Calculated properties

According to PBEsol, neutral H in an interstitial position in zircon-type scandium orthoarsenate (36-atom cell, from the pure elements) has a formation energy of 1.0 eV.

At the TPSS level, neutral Li in an interstitial position in LaZr2NbO8 in I-4, #82 (24-atom cell, from the pure elements) (remark: doubtful: it includes the strain energy of another functional's geometry) shows a formation energy of 0.3 eV.

At the HSE06 level, a neutral Al-on-Ga antisite in Fe5GaAl2 in I4/mmm (32-atom cell, from the pure elements) (remark: doubtful: it includes the strain energy of another functional's geometry) shows a formation energy of -0.3 eV.

According to PBEsol, a neutral H interstitial in Sr3Ag2In9 in C2/m (28-atom cell, from the pure elements) has a formation energy of 0.3 eV.

At the SevenNet-0 (machine-learned potential) level, a neutral missing O atom (site 4 of 4) in TeSO4 in Cc, #9 (24-atom cell, from the pure elements) shows a formation energy of 2.8 eV.

At the PET-OMAD-S (machine-learned potential) level, a neutral Au self-interstitial in Ti3AuC in Pm-3m, #221 (40-atom cell, from the pure elements) shows a formation energy of 3.2 eV.

At the PET-MAD-S 1.6 (machine-learned potential) level, a neutral missing P atom in MgCuPI in Pmm2, #25 (32-atom cell, from the pure elements) shows a formation energy of 0.5 eV.

According to MACE-MPA-0 (machine-learned potential), a neutral missing O atom (site 3 of 3) in K2SrTa2O7 in I4/mmm, #139 (24-atom cell, from the pure elements) has a formation energy of 6.1 eV.

According to MACE-MPA-0 (machine-learned potential), a neutral missing As atom (site 1 of 2) in Ga3PAsSb in P3m1, #156 (36-atom cell, from the pure elements) has a formation energy of 2.5 eV.

According to r2SCAN, a neutral missing P atom (site 2 of 4) in ordered Ta0.75Nb0.25P in Pmm2, #25 (32-atom cell, from the pure elements) has a formation energy of 4.4 eV.

According to LDA, a neutral missing Ca atom in Ca2ZnGa7 in P-4m2, #115 (30-atom cell, from the pure elements) (remark: doubtful: it includes the strain energy of another functional's geometry) has a formation energy of 3.0 eV.

According to HSE06, a neutral Te-on-Sb antisite defect in Na2AcSbTe4 in P2/m, #10 (32-atom cell, from the pure elements) (remark: doubtful: it includes the strain energy of another functional's geometry) has a formation energy of 1.5 eV.

According to r2SCAN, a neutral As-on-Co antisite in CoNiAs in Pnma (24-atom cell, from the pure elements) (remark: doubtful: it includes the strain energy of another functional's geometry) has a formation energy of 3.4 eV.

According to r2SCAN, a neutral Ge self-interstitial in SnGe13 in P1, #1 (28-atom cell, Sn-rich) has a formation energy of 4.0 eV.

According to rSCAN, a neutral missing Si atom (site 1 of 3) in ordered Ge1.5Si1.5C in Pmm2, #25 (32-atom cell, from the pure elements) (remark: doubtful: it includes the strain energy of another functional's geometry) has a formation energy of 0.5 eV.

At the HSE06 level, a neutral missing Sr atom in SrSc2Te4 in P21/m, #11 (28-atom cell, from the pure elements) (remark: doubtful: it includes the strain energy of another functional's geometry) shows a formation energy of 4.7 eV.